Calculated properties

- Sc3Ta2C4 (C2/m, monoclinic): DFT-r2SCAN 44 component of the elastic stiffness tensor in Voigt notation 137 GPa, 55 component of the elastic stiffness tensor in Voigt notation 119 GPa, 66 component of the elastic stiffness tensor in Voigt notation 114 GPa, 15 component of the elastic stiffness tensor in Voigt notation 33.2 GPa, 25 component of the elastic stiffness tensor in Voigt notation 9.0 GPa, 35 component of the elastic stiffness tensor in Voigt notation 41.6 GPa
- LaIrSi-type BaPtAs: r2SCAN+rVV10 11 component of the elastic stiffness tensor in Voigt notation 103 GPa, 12 component of the elastic stiffness tensor in Voigt notation 69.7 GPa, 44 component of the elastic stiffness tensor in Voigt notation 32.9 GPa
- ordered La2PTe0.5S0.5 (P2/m, monoclinic): r2SCAN+rVV10 44 component of the elastic stiffness tensor in Voigt notation 58.9 GPa, 55 component of the elastic stiffness tensor in Voigt notation 59.5 GPa, 66 component of the elastic stiffness tensor in Voigt notation 44.6 GPa, 15 component of the elastic stiffness tensor in Voigt notation -24.0 GPa, 25 component of the elastic stiffness tensor in Voigt notation 23.5 GPa, 35 component of the elastic stiffness tensor in Voigt notation 0.8 GPa
- La3Au2Ge4 (C2/m, monoclinic): DFT-r2SCAN 44 component of the elastic stiffness tensor in Voigt notation 46.1 GPa, 55 component of the elastic stiffness tensor in Voigt notation 46.9 GPa, 66 component of the elastic stiffness tensor in Voigt notation 48.6 GPa, 15 component of the elastic stiffness tensor in Voigt notation -13.1 GPa, 25 component of the elastic stiffness tensor in Voigt notation -7.7 GPa, 35 component of the elastic stiffness tensor in Voigt notation -16.5 GPa
- Ag4Au4Sb (I4/mmm): DFT-r2SCAN 11 component of the elastic stiffness tensor in Voigt notation 161 GPa, 12 component of the elastic stiffness tensor in Voigt notation 85.4 GPa, 13 component of the elastic stiffness tensor in Voigt notation 98.7 GPa, 33 component of the elastic stiffness tensor in Voigt notation 132 GPa, 44 component of the elastic stiffness tensor in Voigt notation 24.8 GPa, 66 component of the elastic stiffness tensor in Voigt notation 7.4 GPa
- SrNiTi(PO4)3 (R3, rhombohedral): r2SCAN+U 11 component of the elastic stiffness tensor in Voigt notation 93.0 GPa, 12 component of the elastic stiffness tensor in Voigt notation -5.6 GPa, 13 component of the elastic stiffness tensor in Voigt notation 44.3 GPa, 33 component of the elastic stiffness tensor in Voigt notation 191 GPa, 44 component of the elastic stiffness tensor in Voigt notation 60.2 GPa, 14 component of the elastic stiffness tensor in Voigt notation -9.4 GPa
- YAu2Ga3 (C2/m): DFT-r2SCAN 44 component of the elastic stiffness tensor in Voigt notation 28.5 GPa, 55 component of the elastic stiffness tensor in Voigt notation 25.5 GPa, 66 component of the elastic stiffness tensor in Voigt notation 34.4 GPa, 15 component of the elastic stiffness tensor in Voigt notation 5.6 GPa, 25 component of the elastic stiffness tensor in Voigt notation -6.0 GPa, 35 component of the elastic stiffness tensor in Voigt notation 22.1 GPa
- CaScSn6 (P4/mmm, tetragonal): DFT-r2SCAN 11 component of the elastic stiffness tensor in Voigt notation 74.0 GPa, 12 component of the elastic stiffness tensor in Voigt notation 48.1 GPa, 13 component of the elastic stiffness tensor in Voigt notation 46.5 GPa, 33 component of the elastic stiffness tensor in Voigt notation 80.1 GPa, 44 component of the elastic stiffness tensor in Voigt notation 30.9 GPa, 66 component of the elastic stiffness tensor in Voigt notation 23.3 GPa
- La3NiGeS7 (P1, triclinic): DFT-r2SCAN 24 component of the elastic stiffness tensor in Voigt notation -0.5 GPa, 25 component of the elastic stiffness tensor in Voigt notation 6.0 GPa, 26 component of the elastic stiffness tensor in Voigt notation -0.1 GPa, 34 component of the elastic stiffness tensor in Voigt notation 0.5 GPa, 35 component of the elastic stiffness tensor in Voigt notation -6.1 GPa, 36 component of the elastic stiffness tensor in Voigt notation 0.1 GPa
- Ba2In2O5 (C2/m): DFT-r2SCAN 11 component of the elastic stiffness tensor in Voigt notation 142 GPa, 12 component of the elastic stiffness tensor in Voigt notation 73.1 GPa, 13 component of the elastic stiffness tensor in Voigt notation 36.0 GPa, 22 component of the elastic stiffness tensor in Voigt notation 185 GPa, 23 component of the elastic stiffness tensor in Voigt notation 86.0 GPa, 33 component of the elastic stiffness tensor in Voigt notation 104 GPa
- beta-bismuth triborate: DFT-r2SCAN 11 component of the elastic stiffness tensor in Voigt notation 181 GPa, 12 component of the elastic stiffness tensor in Voigt notation 48.6 GPa, 13 component of the elastic stiffness tensor in Voigt notation 53.2 GPa, 22 component of the elastic stiffness tensor in Voigt notation 153 GPa, 23 component of the elastic stiffness tensor in Voigt notation 87.3 GPa, 33 component of the elastic stiffness tensor in Voigt notation 152 GPa
- BaMg4Sn3 (P4/mmm, tetragonal): DFT-r2SCAN 11 component of the elastic stiffness tensor in Voigt notation 90.2 GPa, 12 component of the elastic stiffness tensor in Voigt notation 13.6 GPa, 13 component of the elastic stiffness tensor in Voigt notation 26.0 GPa, 33 component of the elastic stiffness tensor in Voigt notation 77.1 GPa, 44 component of the elastic stiffness tensor in Voigt notation 36.3 GPa, 66 component of the elastic stiffness tensor in Voigt notation 26.9 GPa